| Compound | Symmetry | Case | Theory | Remark | Result |
|---|---|---|---|---|---|
| monoclinic Co2NiSi3P6 | #5 | - | OFR2 | - | N(E) within ~0.4 eV of EF 0.480 states/eV per atom |
| monoclinic Rb2YScS4 (rubidium yttrium scandium sulfide) | #10 | - | DFT (PBEsol) | - | polycrystalline transverse sound velocity 2.904 km/s; θD^el 328.1 K |
| tetragonal Hf-Fe-Ga compound HfFeGa5 | #123 | - | PET-OMAD-S (machine-learned potential) | - | average volume per atom 15.6 A^3/atom |
| cubic Ba2ZrPtO6 (barium zirconium platinum oxide) | #225 | - | DFT (r2SCAN) | - | average volume per atom 13.8 A^3/atom |
| SrCaIr2Fe2Sn4 | C222 | - | hybrid DFT (HSE06) | not the ground state | computed E_gap 0.00 eV |
| rhombohedral ordered LiMg0.5Zn0.5N | #160 | +1.5% shear, axes [11-20] and [1-100] | DFT (PBEsol) | - | static dielectric constant κ 13.0 |
| AlRuGa | Pmmm | - | DFT (r2SCAN) | - | calculated density 6.577 g/cm³; mean nearest-neighbor separation 2.532 angstrom; lattice parameter a 2.844 angstrom; lattice parameter b 4.187 angstrom; c-axis length 4.193 angstrom; mean Al-site bond distance (CN = 10) 2.767 angstrom |
| monoclinic ordered Sn0.625Si0.125Ge0.25 | #8 | - | HISS | - | average volume per atom 29.2 A^3/atom |
| Cu3Au-type ZnPt3 | - | - | DFT (PBEsol) | doubtful | N(E) within ~0.2 eV of EF 0.895 states/eV per atom; avg. Fermi velocity vF 4.086 10⁵ m/s |
| RbCl3 | R-3m | - | DFT (PBEsol) | - | static dielectric constant κ 7.4 |
| Rh2NiGe | P4/mmm | - | r2SCAN+rVV10 | - | average volume per atom 12.8 A^3/atom |
| tetragonal ordered CaSe0.8Te0.2 | #87 | -3% biaxial strain in (001), no Poisson relaxation | r2SCAN+D3(BJ)-ATM | - | frequency of the lowest Γ-point optical mode (negative values denote imaginary frequencies) 76.01 1/cm; ⟨ε∞⟩ 5.466; long-wavelength index of refraction (isotropic average) 2.338; birefringence Δn (ne − no) -0.019 |